Crystal, Symmetry, Case, Method, Result
Rb2Ca3Si4Te4O24, R-3, -, r2SCAN+rVV10, density 4.37 g/cm³; energy above competing phases 157 meV/atom; cohesive energy 5.00 eV/atom; states at Fermi level 0.31 per eV per atom
YMgInS4, P4122, -, r2SCAN+rVV10, density 3.62 g/cm³; energy above competing phases 37 meV/atom; cohesive energy 4.61 eV/atom
Hf2MoAl3, R-3m, -, r2SCAN, density 8.47 g/cm³; energy above competing phases -7 meV/atom; cohesive energy 5.31 eV/atom; states at Fermi level 0.61 per eV per atom
Cu3HgTi24Se48I, Pm, (001) surface, r2SCAN+rVV10, surface energy 0.05 J/m²
monoclinic Cs4Ta7Se14, Pm, -, r2SCAN, shear modulus 23 GPa; Young's modulus 60 GPa
hexagonal HfMn2, P63/mmc, -, r2SCAN, density 10.08 g/cm³; cohesive energy 4.46 eV/atom; states at Fermi level 0.491 per eV per atom
Ti3SnNb2O13, P2/m, -, r2SCAN+U, density 4.37 g/cm³; energy above competing phases 54 meV/atom
tetragonal Cd3TeSe2, I-4m2, (116) surface, r2SCAN+rVV10, ionization potential 5.78 eV